r²SCAN gives Zr3Rh7Si4 (C2/m) a closest Rh–Si contact distance of 2.34 angstrom, a closest Zr–Si contact distance of 2.75 angstrom and a closest Zr–Rh contact distance of 2.85 angstrom. r²SCAN gives Sr2InNbO6 (P21/c) a closest Nb–O contact distance of 1.99 angstrom, a closest In–O contact distance of 2.15 angstrom and a closest Sr–O contact distance of 2.52 angstrom. r²SCAN gives YNi6As4 (P-6m2) a closest Ni–As contact distance of 2.32 angstrom and a closest Y–As contact distance of 2.90 angstrom. r²SCAN gives AcHfIrO6 (P312) a closest Ir–O contact distance of 1.98 angstrom, a closest Hf–O contact distance of 2.08 angstrom and a closest Ac–O contact distance of 2.53 angstrom. r²SCAN predicts that In2Ta3Se6 (R32) has a closest Ta–Se contact distance of 2.60 angstrom and a closest In–Se contact distance of 2.98 angstrom. r2SCAN+rVV10 predicts that C22H16AgN2O8S8 (P-1) has a closest C–H contact distance of 1.09 angstrom, a closest C–N contact distance of 1.16 angstrom, a closest C–O contact distance of 1.34 angstrom, a nearest-neighbour spacing d(C–C) of 1.35 angstrom, a closest C–S contact distance of 1.74 angstrom and a closest Ag–C contact distance of 2.03 angstrom. r2SCAN+rVV10 predicts that In2NbCl6 (P2_1/c) has a closest Nb–Cl contact distance of 2.38 angstrom and a closest In–Cl contact distance of 3.13 angstrom. r2SCAN+U predicts that Ce3CCl5 (C2/c) has a closest Ce–C contact distance of 2.31 angstrom and a closest Ce–Cl contact distance of 2.81 angstrom. r²SCAN gives LaAgZn (Imm2) a closest Ag–Zn contact distance of 2.72 angstrom, a closest La–Zn contact distance of 3.20 angstrom and a closest La–Ag contact distance of 3.23 angstrom. r²SCAN predicts that V2Pd3 (Cmcm) has a closest V–Pd contact distance of 2.66 angstrom. r²SCAN gives ZrCuGa2 (Cmcm) a closest Cu–Ga contact distance of 2.52 angstrom and a closest Zr–Ga contact distance of 2.82 angstrom. r²SCAN gives FeRh2 (I41/amd) a closest Fe–Rh contact distance of 2.64 angstrom. r²SCAN predicts that Ti2TaIr (Ama2) has a closest Ti–Ta contact distance of 2.52 angstrom, a nearest-neighbour spacing d(Ti–Ti) of 2.53 angstrom and a closest Ta–Ir contact distance of 2.80 angstrom. r²SCAN gives HfAgAu4 (C2/m) a nearest-neighbour spacing d(Au–Au) of 2.84 angstrom, a closest Ag–Au contact distance of 2.87 angstrom and a closest Hf–Au contact distance of 2.89 angstrom. r2SCAN+U gives Ca2NiSbO6 (P-1) a closest Ni–O contact distance of 1.91 angstrom, a closest Sb–O contact distance of 1.96 angstrom and a closest Ca–O contact distance of 2.32 angstrom. r²SCAN predicts that Ag2Zn2Mo3O12 (P1) has a closest Mo–O contact distance of 1.74 angstrom, a closest Zn–O contact distance of 1.97 angstrom and a closest Ag–O contact distance of 2.19 angstrom. r²SCAN predicts that MnNi3Ga (C2/c) has a closest Ni–Ga contact distance of 2.46 angstrom and a closest Mn–Ni contact distance of 2.48 angstrom. r²SCAN gives Y3Mg2AgAu3 (Amm2) a closest Mg–Au contact distance of 2.70 angstrom, a closest Ag–Au contact distance of 2.89 angstrom and a closest Y–Au contact distance of 3.06 angstrom. r2SCAN+rVV10 predicts that Hf4BTe5 (C2/m) has a closest Hf–B contact distance of 2.38 angstrom and a closest Hf–Te contact distance of 2.83 angstrom. r²SCAN gives CaSc3Pd8 (R3m) a nearest-neighbour spacing d(Pd–Pd) of 2.62 angstrom, a closest Sc–Pd contact distance of 3.02 angstrom and a closest Ca–Pd contact distance of 3.11 angstrom. r²SCAN predicts that Sc2V4In3C3 (C2/c) has a closest V–C contact distance of 2.02 angstrom, a closest Sc–C contact distance of 2.28 angstrom and a nearest-neighbour spacing d(In–In) of 2.89 angstrom. r²SCAN predicts that Y2RuIr (P4/mmm) has a closest Y–Ir contact distance of 2.95 angstrom and a closest Y–Ru contact distance of 2.95 angstrom. r2SCAN+rVV10 gives Rb2HgTiS4 (Fddd) a closest Ti–S contact distance of 2.28 angstrom, a closest Hg–S contact distance of 2.52 angstrom and a closest Rb–S contact distance of 3.42 angstrom. r²SCAN predicts that Rb2KZn2F7 (I4/mmm) has a closest Zn–F contact distance of 2.01 angstrom, a closest Rb–F contact distance of 2.84 angstrom and a closest K–F contact distance of 2.85 angstrom. r²SCAN predicts that Ba12Ag6In (Im-3) has a nearest-neighbour spacing d(Ag–Ag) of 2.82 angstrom, a closest Ba–Ag contact distance of 3.34 angstrom and a closest Ba–In contact distance of 4.07 angstrom. r²SCAN gives ZrFeIr (Imma) a nearest-neighbour spacing d(Fe–Fe) of 2.46 angstrom, a closest Fe–Ir contact distance of 2.56 angstrom and a closest Zr–Ir contact distance of 2.94 angstrom. r²SCAN predicts that V5CrAl2 (I4/mmm) has a closest V–Cr contact distance of 2.53 angstrom, a nearest-neighbour spacing d(V–V) of 2.53 angstrom and a closest V–Al contact distance of 2.69 angstrom. r2SCAN+rVV10 predicts that KAgZrSe3 (Cmcm) has a closest Ag–Se contact distance of 2.55 angstrom, a closest Zr–Se contact distance of 2.74 angstrom and a closest K–Se contact distance of 3.26 angstrom. r²SCAN gives LaSc2Pd2 (I4/mmm) a nearest-neighbour spacing d(Pd–Pd) of 2.72 angstrom, a closest Sc–Pd contact distance of 2.72 angstrom and a closest La–Pd contact distance of 3.43 angstrom. r²SCAN predicts that AcIn(PO4)2 (P-3) has a closest P–O contact distance of 1.54 angstrom, a closest In–O contact distance of 2.13 angstrom and a closest Ac–O contact distance of 2.76 angstrom. r²SCAN gives La8CoRhPd2 (P2/m) a closest La–Co contact distance of 2.77 angstrom, a closest La–Pd contact distance of 2.88 angstrom and a closest La–Rh contact distance of 2.88 angstrom. r2SCAN+rVV10 predicts that BaCuSiTe3 (Pc) has a nearest-neighbour spacing d(Si–Si) of 2.35 angstrom, a closest Si–Te contact distance of 2.52 angstrom, a closest Cu–Te contact distance of 2.56 angstrom, a closest Ba–Cu contact distance of 3.34 angstrom and a closest Ba–Te contact distance of 3.44 angstrom.